Compound & Case & Theory & Remark & Result \\
\hline
cation-deficient wurtzite Al0.67Sc0.33N with 4.17% of cation sites vacant to compensate Si on 12.5% of cation sites & zero pressure, one Al24Sc16Si6N48 SQS, single-domain state & LDA & not checked against measurements & second-order elastic constant C11 283 GPa; second-order elastic constant C12 142 GPa; second-order elastic constant C13 123 GPa; second-order elastic constant C33 205 GPa; second-order elastic constant C44 91 GPa \\
Mg/Nb co-substituted wurtzite GaN with cation-site fractions of 8.33% Mg and 4.17% Nb & zero pressure, one Ga42Mg4Nb2N48 SQS, single-domain state & HSE06 & not checked against measurements & second-order elastic constant C11 337 GPa; second-order elastic constant C12 129 GPa; second-order elastic constant C13 100 GPa; second-order elastic constant C33 352 GPa; second-order elastic constant C44 92 GPa \\
wurtzite-type GaN with indium substituted on 16.7% of the cation sites & (0001)-oriented film at -3% biaxial strain, single Ga40In8N48 special quasirandom structure, monodomain & r²SCAN+rVV10 & not checked against measurements & second-order elastic constant C11 376 GPa; second-order elastic constant C12 174 GPa; second-order elastic constant C13 115 GPa; second-order elastic constant C33 427 GPa; second-order elastic constant C44 79 GPa \\
wurtzite Zn0.67Mg0.33O with Y on 8.33% of the cation sites and compensating vacancies on 4.17% of the cation sites & stress-free, one quasi-random Zn26Mg16Y4O48 cell, single domain & r2SCAN & not checked against measurements & second-order elastic constant C11 184 GPa; second-order elastic constant C12 107 GPa; second-order elastic constant C13 98 GPa; second-order elastic constant C33 164 GPa; second-order elastic constant C44 41 GPa \\
wurtzite-type AlN with gadolinium substituted on 8.33% of the cation sites & zero pressure, one Al44Gd4N48 SQS, single-domain state & LDA & not checked against measurements & second-order elastic constant C11 346 GPa; second-order elastic constant C12 143 GPa; second-order elastic constant C13 120 GPa; second-order elastic constant C33 321 GPa; second-order elastic constant C44 101 GPa \\
wurtzite GaN with Gd on 16.7% of the cation sites & (0001) film at -3% biaxial strain, one quasi-random Ga40Gd8N48 cell, single domain & r2SCAN & not checked against measurements & second-order elastic constant C11 312 GPa; second-order elastic constant C12 158 GPa; second-order elastic constant C13 121 GPa; second-order elastic constant C33 336 GPa; second-order elastic constant C44 62 GPa \\
orthorhombic Pca2₁ Hf0.5Zr0.5O2 & (001)-oriented film, ε = -1% (biaxial), one Hf16Zr16O64 special quasirandom structure, monodomain, x1 along the long cell axis, x3 along P referenced to fluorite & PBEsol & not checked against measurements & second-order elastic constant C11 419 GPa; second-order elastic constant C22 394 GPa; second-order elastic constant C33 393 GPa; second-order elastic constant C23 139 GPa; second-order elastic constant C13 131 GPa; second-order elastic constant C12 176 GPa \\
polar orthorhombic (Pca21) Hf0.5Zr0.5O2 with Sr on 6.25% of the cation sites and compensating vacancies on 3.12% of the O sites & (001) film at 0% biaxial strain, one quasi-random Hf15Zr15Sr2O62 cell, single domain, axis 1 the long one and 3 along the polarization as counted from fluorite & r2SCAN & not checked against measurements & second-order elastic constant C11 337 GPa; second-order elastic constant C22 348 GPa; second-order elastic constant C33 356 GPa; second-order elastic constant C23 115 GPa; second-order elastic constant C13 105 GPa; second-order elastic constant C12 130 GPa \\